{"compound": "substitutional N on an O site near the amorphous Al₂O₃/amorphous InGaZn₄O₇ interface", "system": "at a depth of 1.0 Å in amorphous InGaZn₄O₇ from interface 1, with 1 Al, 2 Ga and 1 Zn nearest neighbors", "method": "HSE06 hybrid DFT", "remark": "one site in one model; a metastable level; the glass itself may hold the carrier; includes a wider rearrangement of the stack; this method missed its lab check; includes rebonding", "ε_vert(+1→+2) − E_VBM(a-InGaZn₄O₇) [eV]": -0.18, "relaxation energy after the vertical transition from charge +1 to +2 [eV]": 1.72, "ΔQ (+2/+1) [amu^½ Å]": 10.9}